First-principles data

LuLa5As6 (space group C2/m, no. 12)
functional: HSE06
density of electronic states g(E) within roughly 0.4 eV on either side of the Fermi level: 0.060 states/eV per atom

monoclinic W18O49, +0.75% biaxial strain in the (001) plane
functional: HSE06
remark: doubtful: the cell isn't fully relaxed
density of electronic states g(E) within roughly 0.4 eV on either side of the Fermi level: 0.160 states/eV per atom
strain energy: 2.295 meV per atom
mean in-plane stress σ_∥ (positive = tensile): 3.814 GPa

Al2NiCo3 (space group Cm, no. 8)
functional: MACE-MPA-0 (machine-learned potential)
average volume per atom: 11.7 Å3/atom

CoNi2InSb (space group P-6m2)
functional: PBEsol
enthalpy of formation: -0.10 eV/atom